{"compound": "bare W(110)", "system": "reaction HfCp(NMe2)3 → C11H22HfN3* + H* (by C-H scission; HfCp(NMe2)3 = (cyclopentadienyl)tris(dimethylamido)hafnium) at a full inhibitor layer of 1,3-dimethylimidazol-2-ylidene (bound by IMe → C5H7N2* + ½ H2; 3.4 per nm²), less one molecule per cell,, 1.48 nm² cell", "method": "optB88-vdW//r2SCAN+rVV10", "remark": "not checked against measurements; its electronic state is in doubt", "activation barrier from the adsorbed state [eV]": 0.63}
{"compound": "the gas-phase reaction [In(NHMe)3]2 → 2 In(NHMe)3", "method": "a collision-limit estimate on r2SCAN-D4//PBE0-D3(BJ)", "remark": "not checked against measurements", "upper-bound log10 k(p→∞) at 200 °C, with k in s⁻¹": -1.3, "upper-bound log10 k(p→∞) at 300 °C, with k in s⁻¹": 2.4, "upper-bound log10 k(p→∞) at 400 °C, with k in s⁻¹": 5.1}